Calculated properties

The reaction O-H* + MoCl5 → O-MoCl4* + HCl at a full inhibitor layer of HCOOH (bound by HCOOH + OH* → CHO2* + H2O; 4.1 per nm²), less one molecule per cell, on amorphous SiO2 with 4.1 OH per nm² (1.45 nm² cell, gas at 10 Pa) was studied in transition-state theory on r2SCAN+rVV10 (remark: not checked against measurements; one patch of a glass that a learned potential made; the slab has a lower form; with estimated vibrations), where its log10 of the net rate per site in s⁻¹, ignoring competing reactions (250 °C) equals -7.6, its log10 of the net rate per site in s⁻¹, ignoring competing reactions (400 °C) equals -6.2 and its log10 of the net rate per site in s⁻¹, ignoring competing reactions (550 °C) equals -5.2.
Within PBEsol on rescaled r2SCAN geometries (VASP), Ga on Si's site at the coherent twin boundary on (111) in Si [Fd-3m] (q = 0, including its carrier, as in heavily doped material) (remark: not checked against measurements) is found to have a segregation energy (on the site nearest the fault plane, negative if bound) of -0.056 eV.
Within RPBE, Zn at the (10-13)[1-210] symmetric tilt grain boundary in hcp Ru (1.5 solutes per nm² of boundary) (remark: the same calculation in r2SCAN missed its lab check) is found to have a segregation energy from its most stable site in bulk Ru (negative if bound) (most stable site) of -0.60 eV.
Within LAK on r2SCAN geometries, a Zn atom (bonded to 5 O; 3.88 Å from the defect) at an O vacancy holding one H (charge +1; as H on metal; the missing O was bonded to 3 In and 1 Ga; nearest metals In at 1.9 Å, In at 2.2 Å, In at 2.6 Å, Ga at 2.7 Å and In at 3.8 Å) in amorphous indium gallium zinc oxide with an atomic ratio of In:Ga:Zn = 3:2:1 (remark: such values missed their lab check; a learned potential made the glass) is found to have a quadrupole coupling C_Q of ⁶⁷Zn of -23.1 MHz.
Within rev-vdW-DF2, beta-Si3N4 [P63/m] (remark: has imaginary modes) is found to have a shortest N-N distance of 2.789 Å, a shortest N-Si distance of 1.738 Å and a shortest Si-Si distance of 2.920 Å.
Within HSE06 on r2SCAN geometries, an O atom (bonded to 1 In and 3 Zn; 2.69 Å from the defect) at an O vacancy (charge +2; the missing O was bonded to 1 Ga and 2 Zn; nearest metals Zn at 2.1 Å, Zn at 3.1 Å, Zn at 3.3 Å, Zn at 3.4 Å and In at 3.4 Å) in a-InGaZnO4 at a low density of 5.24 g/cm³ (remark: such values missed their lab check; a learned potential made the glass; includes a lasting rearrangement of the glass) is found to have a quadrupole coupling C_Q of ¹⁷O of 3.54 MHz.
wurtzite AlN with 2.08% Ca on the cation sublattice and 2.08% O on the anion sublattice (fully relaxed, single Al47CaN47O SQS) was studied in r2SCAN+rVV10, where its longitudinal sound speed along c at open circuit equals 10.99 km/s.
A Hf atom (bonded to 10 C and 2 Cl, and to 2 Mo of the surface) of intact adsorbed HfCp2Cl2 on clean Mo(110) (coverage = 0.89/nm2) was studied in RPBE ΔSCF on r2SCAN+rVV10 geometries (remark: not checked against measurements; at best metastable, as a reacted form is lower; less sure for a transition metal in a compound), where its core-level Hf 4f7/2 binding-energy shift (relative to Hf bonded to 2 Cl and 10 C in gaseous HfCp2Cl2, after adding the adsorbate-free surface's work function) equals -1.32 eV.